formula & system & functional & remark & result \\
\hline
methylated amorphous SiO2 (a model of SiOCH), with 2.8 Si-CH3 and 1.4 OH per nm² & reaction O-H* + Co(iPr-amd)2 → O-Co(iPr-amd)* + HiPr-amd (Co(iPr-amd)2 = bis(N,N'-diisopropylacetamidinato)cobalt), 1.45 nm² cell, gas at 10 Pa & transition-state theory on ωB97M-V//r2SCAN+rVV10 & r2SCAN+rVV10 missed its lab check on sticking probabilities; one patch of a glass that a learned potential made; the slab may have a lower form & log10(net TOF / s⁻¹) at 150 °C, without competing reactions 4.1; log10(net TOF / s⁻¹) at 250 °C, without competing reactions 4.0; log10(net TOF / s⁻¹) at 350 °C, without competing reactions 3.3; log10(net TOF / s⁻¹) at 450 °C, without competing reactions 2.3 \\
TiN (100), bare & reaction CHO2* + H2 → HCOOH + H* at a full inhibitor layer of HCOOH (bound by HCOOH → CHO2* + ½ H2; 5.6 per nm²), 1.78 nm² supercell, gas pressure 10 Pa & transition-state theory on rev-vdW-DF2//r2SCAN+rVV10 & r2SCAN+rVV10 missed its lab check on layers' densities and losses & Arrhenius activation energy of the gaseous product's desorption step, 250 °C 0.94 eV; log10[k$_{des}$(product) (s⁻¹)] at 250 °C 8.0 \\
W(110) (clean surface) & reaction HfCl4 → HfCl3* + Cl* at a full inhibitor layer of acetone (bound by acetone → C3H5O* + ½ H2; 4.7 per nm²), 1.48 nm² supercell, gas pressure 10 Pa & transition-state theory on optB88-vdW//r2SCAN+rVV10 & not checked against measurements; from a constrained structure, not a true saddle; the product can fall back, so it assumes a further step that takes 1 s; the top may be a constrained point on the way into the layer; with estimated vibrations & log10(net TOF / s⁻¹) at 150 °C, without competing reactions -11.7; log10(net TOF / s⁻¹) at 250 °C, without competing reactions -12.1; log10(net TOF / s⁻¹) at 350 °C, without competing reactions -12.4 \\
Ru(0001) (clean surface) & reaction [C12H28NSi]* + HfCl4 → Cl* + [C12H28NSi]HfCl3* at a full inhibitor layer of (dimethylamino)dimethyl(octyl)silane (bound by SiMe2(nOct)(NMe2) → SiC12H28N* + ½ H2; 1.9 per nm²), 1.57 nm² of surface per supercell & r2SCAN+rVV10 & an unconfirmed saddle & Hf–N distance of the forming or breaking bond in the activated complex 2.17 angstrom; Hf–Cl distance of the forming or breaking bond in the activated complex 3.58 angstrom; Cl–Ru distance of the forming or breaking bond in the activated complex 2.51 angstrom \\
amorphous HfO$_2$ with 6.7×10¹⁴ OH/cm² & reaction Hf(NMe2)4 → HfC8H24N4(H)* (in which the surface's O-H bond parts, with what it took from the surface in brackets; Hf(NMe2)4 = tetrakis(dimethylamido)hafnium) at a full inhibitor layer of 1-octanethiol (bound by OctSH + OH* → C8H17S* + H2O; 4.2 per nm²), less one molecule per cell,, 1.19 nm² supercell, gas pressure 10 Pa & transition-state theory on HSE06-D3(BJ)//r2SCAN+rVV10 & not checked against measurements; from a constrained structure, not a true saddle; one patch of a glass that a learned potential made; the product can fall back, so it assumes a further step that takes 1 s; the top may be a constrained point on the way into the layer; with estimated vibrations & log10(net TOF / s⁻¹) at 150 °C, without competing reactions -5.8; log10(net TOF / s⁻¹) at 250 °C, without competing reactions -8.4; log10(net TOF / s⁻¹) at 350 °C, without competing reactions -10.4 \\
Cu(111) (clean surface) & HfCl4 adsorbed on a full inhibitor layer of octylphosphonic acid (bound by OctPO3H2 → PC8H18O3* + ½ H2; 5.4 per nm²), 1.48 nm² supercell, gas pressure 10 Pa & transition-state theory on optB88-vdW//r2SCAN+rVV10 & not checked against measurements; with estimated vibrations & lg θ$_{eq}$ for molecular adsorption at 250 °C, with no reactions considered -9.2 \\